crystal & space group & system & functional & remark & result & expt. \\
\hline
ordered Sn0.5Ge0.5Pb3 & Pmm2 & - & r2SCAN & - & electronic DOS in a window of about ±0.2 eV centered on the Fermi energy 0.252 states/eV per atom & - \\
NiFe2 & Immm & - & PBEsol & - & maximum distance from Ni to its first-shell neighbors 2.613 Å & - \\
Mg2VO3 & C2/m & - & HSE06 & - & maximum atom-resolved spin moment 2.546 μB & - \\
Hg2Mg5S4Se3 & R3m & +1.5% biaxial strain in the (11-20) plane & PBEsol & - & cell volume per atom 25 Å3/atom & - \\
NiLuLiGe & F-43m & - & PBEsol & doubtful & ε(0) 28 & - \\
Heusler GaCo2Fe & - & - & HISS & - & net magnetic moment μ 1.7 μB per atom & saturation moment per atom = 1.29 μB \\
Ag2MgF8 & I422 & - & LC-ωPBE & - & E_onset (α = 10 μm⁻¹) 9.251 eV; reflectivity at 589 nm 4.131 %; refractive index n (λ = 589 nm) 1.510; absorption index k at 589 nm 0.000; refractive index n (λ = 193 nm) 1.625; absorption index k at 193 nm 0.000 & - \\
ZrSiTe & - & 2D slab, uniaxially strained by +1% along a shortest lattice vector & PBEsol & - & wavenumber of the lowest-lying optical phonon at the Brillouin zone centre (negative if imaginary) 65.82 cm^-1 & - \\
CaCdMg4Cu4 & P-1 & - & LDA & - & electronic DOS in a window of about ±0.2 eV centered on the Fermi energy 0.422 states/eV per atom & - \\
W3SnSe5Te3 & P3m1 & - & HSE06 & doubtful: it includes the strain energy of another functional's geometry & formation energy from the elements 0.0 eV per atom & - \\
Cu3CrLa2P4 & P-4m2 & using the La2CrIr3P4 cell parameters & PBEsol & - & spin polarization near the Fermi level -8.45 %; maximum atom-resolved spin moment 2.898 μB & - \\
InCu6Ge & P4/mmm & - & rMS-RPBEl & doubtful: it includes the strain energy of another functional's geometry & formation energy from the elements 0.0 eV per atom & - \\
Ga2ZnBaGe & I-4m2 & - & PBEsol+D3 & doubtful: it includes the strain energy of another functional's geometry & formation energy from the elements -0.4 eV per atom & - \\
trigonal Se & P3121 & +4.5% shear strain between [11-20] and [0001] & r2SCAN+D3(BJ) & doubtful: it relaxed to a cell whose proportions differ from the given one's by over 8% & m_e* 0.22 mₑ & - \\
Al2AgBa & R-3m & using the BaAgZn2 cell parameters & r2SCAN & - & average nearest-neighbor distance 2.872 Å; ⟨d_NN⟩ (Al site, 6-fold coordination) 2.764 Å & - \\
CdHgZn6Te8 & Cm & - & PET-OMAD-S (machine-learned potential) & - & bulk elastic modulus 46 GPa & - \\